First-principles data

1. unsupported (011) nanosheet comprising 8 cationic layers of m-Hf0.5Zr0.5O2 (P21/c), Hf and Zr in alternate planes, with 1 NH3 taken up on each face per 38 Å² cell: LDA on r2SCAN+rVV10 geometries (remark: not checked against measurements; sensitive to the arrangement of H) abs(E_vac(top face) − E_vac(bottom face)) 0.03 eV